Within SevenNet-0 (machine-learned potential), MgCuO2 (Cmme) (+1.5% uniaxial strain along [010]) is found to have a volume of 9.8 Å³ per atom.
Within r²SCAN, LaCaAuAg (F-43m) is found to have a density of 7.843 g/cm³, a mean distance to the nearest neighbour of 3.216 Å, a lattice constant a of 7.428 Å and a mean distance from the La site to its 8 nearest neighbours of 3.216 Å.
Within HISS, SrNiSn2Ge (strontium nickel tin germanide) (I4mm, no. 107) is found to have a volume of 22.1 Å³ per atom.
Ga2Sb2S3Te3 (R-3m, no. 166) was studied in rVV10, where its lowest optical phonon at the zone centre (negative if imaginary) equals -133.5 cm⁻¹.
Within r2SCAN+SOC, the Ca-La compound Ca3La2 (R-3m, no. 166) is found to have a calculated band gap of 0.00 eV.
Sr2CaRuO6 (strontium calcium ruthenium oxide) (I4/m, no. 87) was studied in DFT-LDA (remark: doubtful: it includes the strain energy of another functional's geometry), where its energy of formation equals -2.53 eV per atom.
Within r²SCAN, CsAu2RhCl6 (cesium gold rhodium chloride) (R-3, no. 148) is found to have a volume of 30.4 Å³ per atom.
Rb4Li2BiSb (rubidium lithium bismuth antimonide) (Amm2, no. 38) (+3% uniaxial strain along [001]) was studied in HSE12, where its volume equals 41.0 Å³ per atom.